Calculated properties

formula, symmetry, case, functional, remark, result
LaCuAs2, "R-3m, rhombohedral", fixed LaIrAs2 cell, optB88-vdW, -, D(E) averaged from about 0.2 eV below to about 0.2 eV above EF 0.896 states/eV per atom; mean Fermi speed 4.600 10⁵ m/s
Nb6VPt, "Pm-3, cubic", -, r2SCAN, -, D(E) averaged from about 0.2 eV below to about 0.2 eV above EF 1.234 states/eV per atom
Ba2Zn2SiGe, "P-6m2, hexagonal", -, mBEEF, -, D(E) averaged from about 0.2 eV below to about 0.2 eV above EF 0.195 states/eV per atom
Au2Al, Cmmm, -, HSE06, -, D(E) averaged from about 0.2 eV below to about 0.2 eV above EF 0.164 states/eV per atom
Heusler Rh2CuSn, "Fm-3m, cubic", -, rSCAN, -, D(E) averaged from about 0.2 eV below to about 0.2 eV above EF 0.382 states/eV per atom; mean Fermi speed 5.390 10⁵ m/s
TiAu2Cu, "P4/mmm, tetragonal", -, r2SCAN+SOC, -, D(E) averaged from about 0.2 eV below to about 0.2 eV above EF 0.483 states/eV per atom; maximum spin magnetic moment on a single atom 0.647 μ_B; maximum on-site orbital magnetic moment (absolute value) 0.014 μ_B
AlPtNiZn, "I-4m2, tetragonal", -, v2-sregTM, -, D(E) averaged from about 0.2 eV below to about 0.2 eV above EF 0.319 states/eV per atom; mean Fermi speed 7.500 10⁵ m/s
ScInBiO2, "I4mm, tetragonal", (001)-plane biaxial strain: +1.2%, r2SCAN, -, "D(E) averaged from about 0.2 eV below to about 0.2 eV above EF 0.202 states/eV per atom; strain energy 3.255 meV/atom; average in-plane normal stress (+ tensile, − compressive) 2.287 GPa"
CaAuAs, P-6m2, -, GW (G0W0@PBE), -, D(E) averaged from about 0.2 eV below to about 0.2 eV above EF 0.223 states/eV per atom; mean Fermi speed 5.534 10⁵ m/s
Sc3ZrO, Pm-3m, on the lattice of Y3ZrO, HSE12, -, D(E) averaged from about 0.2 eV below to about 0.2 eV above EF 0.914 states/eV per atom
lanthanum trialuminide, "Pm-3m, cubic", -, optB86b-vdW, doubtful, D(E) averaged from about 0.2 eV below to about 0.2 eV above EF 0.493 states/eV per atom; mean Fermi speed 5.578 10⁵ m/s
InGa2BAs4, "R3m, rhombohedral", "-2.4% (0001) biaxial strain, out-of-plane dimension fixed", v2-sregTM, -, D(E) averaged from about 0.2 eV below to about 0.2 eV above EF 0.030 states/eV per atom
WC-type molybdenum monocarbide, -, (0001)-plane biaxial strain: +1%, WC+SOC, -, D(E) averaged from about 0.2 eV below to about 0.2 eV above EF 0.221 states/eV per atom; mean Fermi speed 5.549 10⁵ m/s
HfMoSi2C4, "P3m1, trigonal", -, rev-vdW-DF2, "doubtful: the average over energy may be far from the value at the Fermi level itself, and can even change the other way", D(E) averaged from about 0.2 eV below to about 0.2 eV above EF 0.366 states/eV per atom
Ta3Nb5Au2, "Amm2, orthorhombic", at 2 gigapascals, vdW-DF-cx, -, D(E) averaged from about 0.2 eV below to about 0.2 eV above EF 0.918 states/eV per atom
YNi3Ga2, "Cmmm, orthorhombic", -, r2SCAN-L, -, D(E) averaged from about 0.2 eV below to about 0.2 eV above EF 0.754 states/eV per atom